r2SCAN meta-GGA gives a neutral N vacancy (next to 2 Co) in Ca2CoNiN2 in Pmmm (24-atom cell) (remark: doubtful: the cells may be in different spin or electronic states, so their differences needn't come from the stated change) an electronic density of states near the Fermi level (within about 0.4 eV) of 0.375 states/eV per atom.